DFT results

Formula, Space group, Case, Theory, Result
monoclinic HfO2, P21/c, Rh on Hf's site, r²SCAN, "closest rhodium–oxygen distance, charge state -5 1.96 Å; Rh dopant offset from the lattice site at q = -5 1.34 Å"
cubic strontium titanium oxide, -, Rh_Ti center, HSE06, "closest rhodium–oxygen distance, charge state -1 2.00 Å; Rh dopant offset from the lattice site at q = -1 0.00 Å"